At the PBEsol level, WMoPt<sub>2</sub> (Pmm2, No. 25) shows a formation enthalpy of -0.32 eV per atom.
At the PBE level, PtNi3Ge2Si2 (Pm) shows a formation enthalpy of -0.44 eV per atom.